Simulation summary

| Compound | Space group | Case | Method | Result |
|---|---|---|---|---|
| cubic TaC | - | +3% uniaxial strain along [001], other dimensions held | DFT-PBEsol | mean nearest-neighbour (NN) spacing 2.222 angstrom; minimum distance from C to its nearest neighbors 2.222 angstrom; distance from C to its farthest first-shell neighbor 2.288 angstrom |
| ordered Ta0.5Nb0.5N | No. 187 | +3% biaxial strain in the (0001) plane, other dimensions held | DFT-PBEsol | mean nearest-neighbour (NN) spacing 2.232 angstrom; minimum distance from N to its nearest neighbors 2.229 angstrom; distance from N to its farthest first-shell neighbor 2.242 angstrom |